PdTeI$_{2}$ (P2$_{1}$/m)
functional: PBEsol+DMFT
max. long-lived d moment (PM state): 0.000 μ_B
highest instantaneous on-site magnetic moment of the d electrons: 0.713 μ_B
quasiparticle mass enhancement: 1.012

Pb$_{2}$STe (Pmc2$_{1}$)
functional: PBE0-1/3
calculated minimum direct band gap: 1.177 eV

Bi$_{2}$SbS$_{4}$ (Imma), +2% [100] uniaxial strain, lateral dimensions fixed
functional: BEEF-vdW
electronic density of states near the Fermi level (within about 0.4 eV): 0.352 states/eV per atom

Cs$_{2}$WO$_{3}$ (P$\bar{6}$2c)
functional: PET-OMAD-S (machine-learned potential)
remark: without LO-TO splitting
highest phonon wavenumber at q = 0 (without LO–TO splitting): 895 cm^-1

Fe$_{3}$Pt$_{2}$ (P$\bar{3}$m1)
functional: MACE-MPA-0 (machine-learned potential)
volume: 15.9 Å^3/atom

HfTiAsSb (P6$_{3}$mc)
functional: PBEsol+DMFT
calculated band gap: 0.00 eV

Ru$_{2}$CoNi$_{4}$ (Imm2)
functional: MACE-MPA-0 (machine-learned potential)
volume: 11.9 Å^3/atom

Sr2TaNO3 (Immm), +1.5% biaxial strain in the (001) plane
functional: RS-DDH
calculated band gap: 1.86 eV

CaLaPd$_{2}$As$_{2}$ (P$\bar{3}$m1), -0.75% equibiaxial strain in (0001)
functional: WC
calculated band gap: 0.00 eV

MgScRhPt (F$\bar{4}$3m)
functional: PET-MAD-S 1.6 (machine-learned potential)
G$_{Hill}$: 42.33 GPa
aggregate Young's modulus Y (VRH): 114.3 GPa
elastic tensor component C$_{11}$: 152.7 GPa
elastic tensor component C$_{12}$: 113.8 GPa
elastic tensor component C$_{44}$: 70.75 GPa
Poisson's ratio (Hill): 0.350

Mg3WAu12 (P4/mmm)
functional: DFT (r2SCAN)
electronic density of states near the Fermi level (within about 0.4 eV): 0.540 states/eV per atom

C$_{4}$H$_{3}$IN$_{2}$ (Pnma)
functional: PBEsol+D3(BJ)
remark: doubtful: it includes the strain energy of another functional's geometry
ΔE$_{f}$: 0.02 eV per atom

Cu$_{2}$HgSnSe$_{2}$S$_{2}$ (Fmm2), -0.8% equibiaxial strain in (001)
functional: hybrid DFT (HSE06)
calculated minimum direct band gap: 0.571 eV

Pd$_{4}$Te$_{3}$SeBr$_{8}$ (Cm)
functional: HSE06+D3(BJ)
calculated band gap: 0.94 eV

Y$_{5}$O$_{7}$ (C2/m), +4.5% strain applied along the [010] axis
functional: PET-OMat-S (machine-learned potential)
energy relative to the unstrained structure: 15.05 meV atom⁻¹
uniaxial normal stress (compression negative): 7.607 GPa

Ba$_{2}$SrY$_{3}$Ag$_{3}$Sn$_{3}$ (Imm2), +2% equibiaxial strain in (100)
functional: DFT (r2SCAN)
calculated band gap: 0.00 eV

RbKHfCl$_{6}$ (I$\bar{4}$)
functional: DFT-PBEsol
remark: doubtful
conduction-band effective mass: 1.95 mₑ

ScGeNO$_{2}$ (I2$_{1}$2$_{1}$2$_{1}$), cell parameters taken from ScHfNO$_{2}$
functional: hybrid DFT (HSE06)
conduction-band effective mass: 0.42 mₑ

Sr$_{2}$La$_{2}$CoW$_{2}$O$_{12}$ (R$\bar{3}$m)
functional: hybrid DFT (HSE06)
magnetic moment: 0.05 μ_B/atom

AuCu2Al (P4/mmm), on the lattice of PdCu2Al
functional: hybrid DFT (HSE06)
calculated band gap: 0.00 eV

NbMo$_{2}$Se$_{4}$Te$_{2}$ (P3m1)
functional: r2SCAN+rVV10
volume: 23.5 Å^3/atom

AgZnCdTlS$_{4}$ (Ama2)
functional: hybrid DFT (HSE06)
volume: 24.1 Å^3/atom

SrAg2IrF8 (P2/m)
functional: SevenNet-l3i5 (machine-learned potential)
remark: doubtful: it relaxed to a cell whose proportions differ from the given one's by over 8%
volume: 16.4 Å^3/atom

GeSi$_{4}$C (Imm2), +0.8% strain applied along the [010] axis
functional: GFN1-xTB (tight binding)
volume: 18.6 Å^3/atom